Calculated properties

We ran r²SCAN+rVV10//rev-vdW-DF2 on the cleavage of CH3CHCH2* into CH2CHCH2* and H* on the Al/Cu-terminated (101) surface of θ-phase CuAl2 (remark: not checked against measurements; the surface itself rearranges) and found that its energy of reaction with all species adsorbed separately is -0.22 eV.
When Ga substituting for Sn next to a S vacancy in free-standing monolayer 1T-SnS2 is calculated with r²SCAN+rVV10 with spin–orbit coupling (remark: such values missed their lab check), the trap level Et − Ev (+/2+) is -0.80 eV, the trap depth Ec − Et (+/2+) is 2.75 eV, the CTL (+2/+1) w.r.t. vacuum is -7.91 eV, the trap level Et − Ev (0/+) is 1.40 eV, the trap depth Ec − Et (0/+) is 0.55 eV and the CTL (+1/0) w.r.t. vacuum is -5.71 eV.
We ran r²SCAN+rVV10//rev-vdW-DF2 on Al(CH3)3 adsorbed on Mo(110) with an Cl precoverage of 8.0 nm⁻² (slab cell with a surface area of 1.12 nm²) (remark: the same calculation in rev-vdW-DF2 missed its lab check on clean surfaces; an adsorbed state may be short-lived; it binds differently on the clean surface) and found that its change in adsorption energy relative to the clean surface (positive = weaker binding) is 1.61 eV.
When the gas-phase dissociative ionization e⁻ + V(OH)(OEt)3 → V(OEt)3⁺ + OH + 2 e⁻ is calculated with ωB97M-V//ωB97X-D3(BJ) (remark: not checked against measurements), the thermochemical threshold at 0 K is 10.44 eV.